DFT results

LAK on r2SCAN geometries run on amorphous InGaZnO4, Zn atom (bonded to 3 O and 1 H; to 4 O without the defect; 1.71 Å from the defect) at an O vacancy holding one H (charge +1; as H on metal; the missing O was bonded to 1 Ga and 3 Zn; nearest metals Zn at 1.8 Å, Zn at 1.9 Å, Zn at 2.6 Å, Ga at 3.0 Å and In at 3.4 Å) (remark: such values missed their lab check; a learned potential made the glass; the sign means little, as η is near 1) finished: C_Q(⁶⁷Zn) = 14.8 MHz